GeMg₂N₄Si (space group I4̄) was studied in r²SCAN, where its average electron effective mass equals 0.35 m0.